## monoclinic Al3Te4 (C2/m)
PET-OMat-S (machine-learned potential) results
B0: 39 GPa